DFT results

Within DFT-PBE, Cs3La3Si2I4 in Cc is found to have a lattice constant a of 10.24 Å, a lattice constant b of 14.52 Å, a lattice constant c of 15.59 Å and a β of the conventional cell of 107.4 °.

Within DFT-r2SCAN, a neutral Ga monovacancy (V_Ga) (next to 4 P) in Al2Ga4P5N in C2 (36-atom simulation cell, with respect to the elemental phases) is found to have a formation energy of 4.55 eV.

Within DFT-r2SCAN, a neutral Ti monovacancy (V_Ti) (15-fold site) in hexagonal pentatitanium trisilicide (32-atom supercell, Si-rich conditions) is found to have a formation energy of 2.48 eV.

A neutral Ge vacancy in beta-Ge3N4 in P63/m (28-atom cell, N-rich) was studied in DFT-PBE, where its formation energy equals 8.67 eV.

Sn4Sr3BaO12 in P-42m was studied in PW91 (remark: doubtful: it includes the strain energy of another functional's geometry), where its formation energy equals -2.32 eV per atom.

A (100) slab of NiPdSi2 in Pmn2_1 (thickness t = 6.8 Å) was studied in revPBE, where its work function equals 4.39 eV.

A neutral Cd-on-Zn antisite (Cd_Zn) (site 2 of 2) in Zn4CdMgO6 in P2/m (24-atom simulation cell, with respect to the elemental phases) was studied in DFT-PBE (remark: doubtful: it includes the strain energy of another functional's geometry), where its formation energy equals 1.47 eV.

Within DFT-PBE, a (010) slab of ZnHgCd3Te5 in Cm (thickness t = 6.8 Å) (remark: doubtful: it includes the strain energy of another functional's geometry) is found to have a surface energy of 0.26 J/m².

Y4AlGaN6 in R3 was studied in PET-OMat-S+D3(BJ) (machine-learned potential), where its volume equals 15.2 Å³ per atom.

A (100) slab of Al2Sc3N5 in C2/m (thickness t = 4.4 Å) was studied in DFT-PBEsol, where its surface energy equals 3.48 J/m².

Within DFT-PBEsol, Ti3HfO8 in P3m1 is found to have a volume of 25.7 Å³ per atom.

NiMg3K4F12 in Im-3m was studied in optB86b-vdW+U (remark: doubtful: it includes the strain energy of another functional's geometry), where its energy of mixing from KNiF3 and KMgF3 in the Pm-3m structure equals -2.055 meV/atom.

Within revPBE, a (11-20) slab of AlGaSb2 in R3m (thickness t = 11.0 Å) (remark: doubtful: it includes the strain energy of another functional's geometry) is found to have a surface energy of 0.46 J/m².

Within DFT-r2SCAN, VTiC2 in P4/mmm is found to have a density of states within about 0.2 eV of the Fermi level of 0.410 states/eV per atom, a mean Fermi velocity of 4.579 10⁵ m/s, a shear modulus (Hill average) of 212.1 GPa, a Young's modulus (Hill average) of 511.5 GPa, an elastic constant C11 of 565.3 GPa and an elastic constant C12 of 165.6 GPa.

CdGa2GeN4 in I-4 (under +1.5% of biaxial strain in the (001) plane) was studied in DFT-PBEsol, where its lattice constant a equals 4.660 Å and its lattice constant c equals 9.077 Å.

Within DFT (LDA), SnAlInGeO6 in R3 (remark: doubtful: it includes the strain energy of another functional's geometry) is found to have an energy of mixing from SnIn2GeO6 and SnAl2GeO6 in the R3 structure of -20.77 meV/atom.